bare rutile GeO2(110), etch step *GeCl2 + HCl(g) → *GeCl2-Cl + H (on 1 O) (HCl splitting its H-Cl bond; once the site has reacted with 2 HCl), 1.07 nm² cell
functional: rev-vdW-DF2//r²SCAN+rVV10
remark: not checked against measurements; other bonds change too; sensitive to the slab's thickness
backward activation energy Ea,b: 1.19 eV

three-coordinated Si defect (2 × Si, 1 × O neighbors) near the interface of Si(001) with HfO₂, 0.4 Å into the Si from interface 1, the upper (001) face of Si against HfO2, total charge 0, reaction: Si-H + H2O → Si-OH + H2
functional: HISS
remark: one path at one site in one model; not checked against measurements
energy of the transition state relative to the final state: 2.16 eV

an As dangling bond (backed by one Al, one Ga and one In) near the interface of Al2O3 on As-terminated In0.5Ga0.5As(001), 1.0 Å into the In0.5Ga0.5As from interface 2, the lower As-terminated (001) face of In0.5Ga0.5As against Al2O3, total charge -1, reaction: As-H + H in a bond of the channel → bare As + H2
functional: DFT (r2SCAN)
remark: one path at one site in one model; the bonds that change differ from those named; an end point may not be fully relaxed; the products have a lower arrangement; not checked against measurements
energy of the transition state relative to the final state: 0.50 eV
reaction energy, ΔE: 0.40 eV

O vacancy near the interface of monoclinic HfO₂(001) on amorphous SiO₂, 0.6 Å into the amorphous SiO2 from interface 2, total charge +1, reaction: H in the O vacancy → the vacancy + H on a nearby anion
functional: HISS
remark: one path at one site in one model; the products have a lower arrangement; not checked against measurements
energy of the transition state relative to the final state: 0.05 eV
reaction energy, ΔE: 2.76 eV

Si(111) capped by a monolayer of Cl, one on each topmost Si, etch step F(g) → F (on the site's own Si), with none of the surface's bonds parted (the first reaction of F• near the Si-Si back bond of (*Si)3SiCl), surface unit cell of 1.15 nm²
functional: rev-vdW-DF2//r²SCAN+rVV10
remark: r2SCAN+rVV10 missed its lab check on barriers; another bond may react more easily; its electronic state is in doubt; semilocal DFT tends to lower or remove radicals' barriers; the etchant has already bound at the start; the saddle covers only part of the step; the saddle may be that of another motion
activation barrier in the reverse direction: 0.31 eV

fluorinated anatase TiO₂ (101) surface, F coverage 5.2 nm⁻² terminal and 5.2 nm⁻² bridging, etch step *TiF + *O + HF(g) + H2O(g) → *TiF-F + *O-H + H2O(g), where F is shared with Ti (HF splitting its H-F bond over TiF and O, with H2O as the proton's relay), at a site with one Ti that starts bonded to O at 1.86, O at 1.93, O at 1.93, O at 1.96, O at 2.00 and F at 1.98 Å, 1.16 nm² cell
functional: r²SCAN+rVV10
remark: not checked against measurements; a barrierless path may exist; a higher saddle may lie on the way; the product is barely a minimum; the saddle covers only a later part of the step; the saddle covers only part of the step
activation energy of the reverse reaction starting from the adsorbed products: 0.00 eV

monoclinic-phase ZrO₂(-111) after fluorination, 18.0 F·nm⁻², etch step HBr(g) → Br (on 1 Zr) + H (on 1 O), with the surface's Zr-F and Zr-F formed, and O-Zr and Zr-F parted (HBr splitting its H-Br bond, starting over Zr and O), 1.33 nm² supercell
functional: HSE06-D3(BJ)//r²SCAN+rVV10
remark: not checked against measurements; a higher saddle may lie on the way; a lower path may exist; the saddle covers only a later part of the step; the saddle covers only part of the step; the surface is metastable, as it has a lower form
backward activation energy Ea,b: 0.14 eV

three-coordinated Ge defect (2 × Ge, 1 × O neighbors) near the interface of Ge(001) with HfO₂, 0.4 Å into the Ge from interface 2, the lower (001) face of Ge against HfO2, total charge 0, reaction: Ge• + H2O → Ge-OH + H
functional: r²SCAN+rVV10
remark: one path at one site in one model; the released atom ends up bonded, not free; may include a change elsewhere in the stack; the climb out of an intermediate well exceeds this barrier; more than one step, with one saddle converged; not checked against measurements
energy of the transition state relative to the final state: 0.23 eV